Calculated properties

When MgPd2Sc [No. 225] is calculated with r2SCAN, the shear modulus G is 33 GPa and the modulus of elasticity is 90 GPa.

We ran r2SCAN on ScCu2Si2 [I4/mmm] and found that its shear modulus G is 75 GPa and its modulus of elasticity is 189 GPa.

We ran PBE on Cl2INa3 [No. 63] and found that its shear modulus G is 4.3 GPa and its modulus of elasticity is 12 GPa.

We ran PBE on LaPd2Zn [No. 63] and found that its shear modulus G is 24.4 GPa and its modulus of elasticity is 67 GPa.

We ran r2SCAN on Ru9Sn4Ti6 [No. 82] and found that its shear modulus G is 99 GPa and its modulus of elasticity is 256 GPa.

When AuO2 [P2/m] is calculated with r2SCAN, the shear modulus G is 36 GPa and the modulus of elasticity is 93 GPa.

We ran r2SCAN on B6MoTiW [No. 160] and found that its shear modulus G is 252 GPa and its modulus of elasticity is 591 GPa.

We ran r2SCAN on KNi2Te2 [No. 139] and found that its shear modulus G is 21 GPa and its modulus of elasticity is 53 GPa.

Measurements on LiI (NaCl structure, Fm-3m) find a Young's modulus of 27.45 GPa (polycrystal, 298 K, Voigt-Reuss-Hill average of single-crystal constants, from single-crystal elastic constants). Measurements on LiI (rock salt, Fm-3m) find a shear modulus of 10.89 GPa (single crystal, 295 K, Hill average of single-crystal constants, ultrasonic pulse). When lithium iodide [No. 62] is calculated with PBE, the shear modulus G is 3.9 GPa and the modulus of elasticity is 10 GPa.

We ran PBE on Cu4Si4YZr2 [No. 71] and found that its shear modulus G is 75 GPa and its modulus of elasticity is 190 GPa.

When Pt2Si2Th [No. 129] is calculated with r2SCAN, the shear modulus G is 72 GPa and the modulus of elasticity is 192 GPa.

When Al2Ta6O11 [P-3m1] is calculated with r2SCAN, the shear modulus G is 108 GPa and the modulus of elasticity is 279 GPa.

We ran r2SCAN on AuInTb [No. 194] (spin-unpolarized) and found that its shear modulus G is 37.7 GPa and its modulus of elasticity is 98.6 GPa.

When Ga4Ni3 [No. 123] is calculated with r2SCAN, the shear modulus G is 53.9 GPa and the modulus of elasticity is 145 GPa.

When cesium manganese ferrocyanide [No. 225] is calculated with r2SCAN+rVV10, the shear modulus G is 14 GPa and the modulus of elasticity is 39 GPa.

When NbSn2 [No. 180] is calculated with r2SCAN, the shear modulus G is 78 GPa and the modulus of elasticity is 192 GPa.

We ran r2SCAN+rVV10 on RbCu2Br3 [Cmcm] and found that its shear modulus G is 9 GPa and its modulus of elasticity is 23 GPa.

We ran r2SCAN on Co3Sn2S2 [R-3m] and found that its shear modulus G is 63 GPa and its modulus of elasticity is 160 GPa.

When GeSi7 [I-42m] is calculated with PBE, the shear modulus G is 61 GPa and the modulus of elasticity is 147 GPa.

We ran r2SCAN+rVV10 on PbPdF6 [R-3] and found that its shear modulus G is 10 GPa and its modulus of elasticity is 27 GPa.

When C2NiY [No. 9] is calculated with r2SCAN, the shear modulus G is 98 GPa and the modulus of elasticity is 246 GPa.

We ran r2SCAN on CoPTi [No. 62] and found that its shear modulus G is 141.9 GPa and its modulus of elasticity is 352 GPa.

We ran r2SCAN+rVV10 on Bi3Te10Tl5Tm2 [No. 12] and found that its shear modulus G is 21 GPa and its modulus of elasticity is 52 GPa.

We ran PBE on CoIrLaSi2 [No. 119] and found that its shear modulus G is 86.2 GPa and its modulus of elasticity is 213 GPa.

When Ag5PS4Cl2 [Amm2] is calculated with r2SCAN, the shear modulus G is 9 GPa and the modulus of elasticity is 26 GPa.

We ran r2SCAN on KPPt2 [No. 194] and found that its shear modulus G is 9 GPa and its modulus of elasticity is 26 GPa.

We ran r2SCAN+rVV10 on Ge4SrThZn4 [No. 123] and found that its shear modulus G is 27 GPa and its modulus of elasticity is 72 GPa.

We ran r2SCAN on O3-type sodium chromium disulfide and found that its shear modulus G is 43 GPa and its modulus of elasticity is 107 GPa.

We ran r2SCAN on C5TiW4 [No. 166] and found that its shear modulus G is 254 GPa and its modulus of elasticity is 621 GPa.

When LuNi2IrB2 [Cmmm] is calculated with r2SCAN, the shear modulus G is 124 GPa and the modulus of elasticity is 315 GPa.

We ran r2SCAN on Be5Fe [No. 164] and found that its shear modulus G is 136.8 GPa and its modulus of elasticity is 305 GPa.

When SrLu2Al2O7 [I4/mmm] is calculated with r2SCAN, the shear modulus G is 118.6 GPa and the modulus of elasticity is 296 GPa.